## baddeleyite-type HfO2, In–In defect pair (In_{Hf}–In_{Hf}), net charge 0 e
r²SCAN results
remark: such values missed their lab check
initial-state O 1s binding-energy shift from the perfect crystal (one atom 3.1 Å from the defect's centre, the lower in value of 2 sorts there): -0.29 eV
initial-state O 1s binding-energy shift from the perfect crystal (one atom 3.1 Å from the defect's centre, the higher in value of 2 sorts there): 0.20 eV
initial-state O 1s binding-energy shift from the perfect crystal (one atom 3.2 Å from the defect's centre, the lower in value of 2 sorts there): 0.07 eV
initial-state O 1s binding-energy shift from the perfect crystal (one atom 3.2 Å from the defect's centre, the higher in value of 2 sorts there): 2.56 eV
initial-state O 1s binding-energy shift from the perfect crystal (one atom 3.8 Å from the defect's centre): -0.01 eV
initial-state O 1s binding-energy shift from the perfect crystal (one atom 3.9 Å from the defect's centre): 0.04 eV

## hafnon (HfSiO4), Si–Al defect pair (Si_{Hf}–Al_{Si}), net charge -1 e
r²SCAN results
remark: such values missed their lab check
initial-state O 1s binding-energy shift from the perfect crystal (one atom 0.2 Å from the defect's centre): -0.34 eV
initial-state O 1s binding-energy shift from the perfect crystal (mean over 2 atoms 2.6 Å from the defect's centre, the lower in value of 2 sorts there): 0.27 eV
initial-state O 1s binding-energy shift from the perfect crystal (one atom 2.6 Å from the defect's centre, the higher in value of 2 sorts there): 0.58 eV
initial-state O 1s binding-energy shift from the perfect crystal (mean over 2 atoms 2.7 Å from the defect's centre, the lower in value of 2 sorts there): -1.17 eV
initial-state O 1s binding-energy shift from the perfect crystal (one atom 2.7 Å from the defect's centre, the higher in value of 2 sorts there): -0.84 eV
initial-state O 1s binding-energy shift from the perfect crystal (mean over 2 atoms 3.0 Å from the defect's centre): -1.06 eV